r²SCAN+rVV10 run on Be2AsBr [I-42d, #122] finished: volume = 18.5 Å³ per atom
HSE06 hybrid DFT run on NaTiO(OH)3 [R-3] finished: calculated least direct gap = 7.05 eV, density = 2.23 g/cm³, energy above competing phases = 55 meV/atom
r2SCAN meta-GGA run on Ca10VO4(PO4)5F2 [Pm, #6] finished: magnetic moment = 0.00 μB per atom
r²SCAN+rVV10 run on ZnSiN2 (zinc silicon nitride) [I-42d, #122], (102) surface finished: surface energy = 2.66 J/m²
r2SCAN meta-GGA run on AlZr2SiTe2 [P-4m2, #115], (001) surface finished: work function = 4.90 eV
RPBE run on Ru-Os compound RuOs [P-6m2, #187], (0001) surface finished: adsorption energy of CO by RPBE = -1.70 eV
DD-RSH-CAM with spin-orbit coupling run on Al2GeSe4 [R-3m, #166] finished: calculated excess of the least direct gap over the band gap by DD-RSH-CAM = 0.63 eV
r²SCAN+rVV10 run on Yb3SiO [Pnma], (110) surface finished: surface energy = 1.42 J/m²
r2SCAN meta-GGA run on Mg-Be-Ga compound Mg3BeGa5 [P-62m, #189] finished: energy above competing phases = 58 meV/atom, states at Fermi level = 0.24 per eV per atom
r²SCAN+U run on CuBe3AlO5 [P63mc], (11-22) surface (remark: may be polar) finished: surface energy = 1.90 J/m²
r2SCAN meta-GGA run on Mg11BeSnSi11As24 [P1], (22-1) surface finished: surface energy = 0.73 J/m²
r²SCAN+rVV10 run on Cs10Si4Te3 [P-42m, #111] finished: magnetic moment = 0.00 μB per atom
r2SCAN meta-GGA run on LaIrSi3 (lanthanum iridium silicide) [I4mm, #107] finished: formation energy = -0.89 eV per atom
r²SCAN+rVV10 run on TlCoO2(OH)2 [Cm, #8] finished: magnetic moment = 0.00 μB per atom
r²SCANh run on ZnH(OH) [P3m1, #156] finished: calculated band gap = 3.41 eV
r2SCAN meta-GGA run on Ni-Pt compound Ni5Pt4 [C2/m, #12] finished: density = 15.18 g/cm³, cohesive energy = 5.20 eV/atom, states at Fermi level = 0.714 per eV per atom
a fit to the RPA's screening (on r²SCAN's bands) run on PoO(TeO3) [Pca21] finished: inverse range of the screening = 1.32 Å⁻¹
r²SCAN+rVV10 run on Sn2Nb2O7 (tin niobium oxide) [P1, #1], (100) surface (remark: may be polar) finished: surface energy = 0.57 J/m²
r2SCAN meta-GGA run on Cu2SiS3 [Cmc21, #36], elements: metals finished: energy of the cheapest swap of two unlike atoms = 1.16 eV
HSE06 hybrid DFT run on Sb2P3N7 [P-421m, #113] finished: calculated band gap = 2.33 eV
DFT (PBEsol) run on Co3Ir2Ga4Al2 [P-3m1], (11-20) surface, no spin finished: work function = 4.86 eV
r2SCAN meta-GGA run on FePt4Cd [P4/mmm], elements: metals finished: energy of the cheapest swap of two unlike atoms = 0.12 eV
r2SCAN meta-GGA run on MgMo6S8 (magnesium molybdenum sulfide) [P1, #1] finished: density = 5.11 g/cm³, energy above competing phases = 10 meV/atom, cohesive energy = 4.85 eV/atom, states at Fermi level = 0.54 per eV per atom
r2SCAN meta-GGA run on Ti3Ru6AlSi2 [Immm], (100) surface finished: work function = 4.65 eV